Simulation summary

Task: estimate the PBEsol ΔSCF on r²SCAN+rVV10 geometries result for a C atom (bonded to H and 2 C, and to Ru of the surface; C-C 1.44 to 1.46 Å, C-surface Ru 2.24 Å) of intact adsorbed Ru(acac)3 on bare Ru(0001) surface (coverage = 0.63/nm2) (remark: not checked against measurements; partly dissociated, with a bond stretched by over 18%).
Answer: XPS chemical shift of C 1s vs. C bonded to 4 H in CH4(g) (adsorbate-free surface work function added) -1.29 eV

Task: estimate the RPBE ΔSCF on r²SCAN+rVV10 geometries result for a C atom (in C8H21N2Si; bonded to 3 H and C; one of 3 alike) of reacted SiH2(NEt2)2 (split into C8H21N2Si (on W) and H (on W)) on bare W(110) surface (coverage = 0.67/nm2) (remark: not checked against measurements; other products may be lower; the hole is probably overscreened in this small cell; a charge-transfer final state, so the main line may lie higher).
Answer: core-level C 1s binding-energy shift (relative to C bonded to 3 H and C in gaseous SiH2(NEt2)2, after adding the adsorbate-free surface's work function) 0.13 eV

Q: What does r²SCAN ΔSCF on r²SCAN+rVV10 geometries give for a C atom (in CH3AlCl; bonded to 3 H and Al) of reacted AlMe2Cl (split into CH3AlCl (on O) and C2H6 (with CH3 from the slab, with no bond to the surface)) on (101) face of alpha-cristobalite (SiO2) bearing 4.9 OCH3 groups per square nanometer (coverage = 0.61/nm2) (remark: not checked against measurements; other products may be lower)?
A: The C 1s core-level shift with respect to C bound to 3 H and Al in gaseous dimethylaluminum chloride is -1.92 eV, the initial-state contribution to the C 1s core-level shift relative to C bonded to 3 H and Al in gaseous AlMe2Cl is -1.22 eV and the C 1s core-level shift, final-state (screening) term, referenced to C bound to 3 H and Al in gaseous Al(CH3)2Cl is -0.70 eV.

Q: What does PBEsol ΔSCF on r²SCAN+rVV10 geometries give for a C atom (in C2H6ClSi; bonded to 3 H and Si; one of 2 alike) of reacted SiMe2Cl2 (split into C2H6ClSi (on Hf and O) and Cl (on Hf)) on hydroxylated monoclinic HfO2(-111) surface (2.3 terminal OH/nm², 2.3 bridging OH/nm²) (coverage = 0.76/nm2) (remark: not checked against measurements; other products may be lower)?
A: The core-level C 1s binding-energy shift (relative to C bonded to 3 H and Si in gaseous SiMe2Cl2) is -1.34 eV.

Task: estimate the r²SCAN ΔSCF on r²SCAN+rVV10 geometries result for a C atom (bonded to H, 2 C and Pt) of intact adsorbed Pt(MeCp)Me3 on bare Ge(100), with buckled dimers (p(2×2)) (coverage 0.78 per nm²) (remark: not checked against measurements; partly dissociated, with a bond stretched by over 18%; at best metastable, as a reacted form is lower; less sure, as electrons probably drifted into a level that the hole pulls down).
Answer: core-level C 1s binding-energy shift (relative to C bonded to H, 2 C and Pt in gaseous Pt(MeCp)Me3, 1.42, 1.43 and 2.33 Å from its heavy neighbours) -0.88 eV and final-state (screening) part of the C 1s shift (relative to C bonded to H, 2 C and Pt in gaseous Pt(MeCp)Me3, 1.42, 1.43 and 2.33 Å from its heavy neighbours) -1.63 eV

Q: What does r²SCAN ΔSCF on HSE06 geometries give for an added C atom (bonded to 4 C at 1.66 to 1.73 Å; 2.0 Å into the 4H-SiC from the interface) at C on Si's site (charge 0; 2.0 Å into the 4H-SiC from the interface) in a stack of SiO2 on 4H-SiC(1-100) (remark: atoms' shifts narrowly missed their lab check; one small model of the interface)?
A: The C 1s binding energy minus its average over interior sites of the 4H-SiC without the defect is 3.65 eV.

Q: What does PBEsol ΔSCF on r²SCAN+rVV10 geometries give for a C atom (in a molecule with no bond to the surface; bonded to 3 H and N; one of 4 alike) of intact adsorbed Mo(NtBu)2(NMe2)2 on hydroxylated (0001) surface of α-Al2O3 with a bridging OH density of 15.3 nm⁻² (coverage = 0.73/nm2) (remark: not checked against measurements)?
A: The core-level C 1s binding-energy shift relative to C bonded to 3 H and N in gaseous Mo(NtBu)2(NMe2)2 is -0.92 eV.

Q: What does HSE06 ΔSCF on r²SCAN+rVV10 geometries give for a C atom (in CH2O2; bonded to H and 2 O, and to Si of the surface) of reacted HCOOH (inserted into a surface Si-Si bond) on Si(100)-(2×1):F with F–Si–Si–F dimers (coverage = 0.85/nm2) (remark: not checked against measurements; other products may be lower)?
A: The C 1s core-level shift relative to C bonded to H and 2 O in gas-phase HCOOH is -2.33 eV.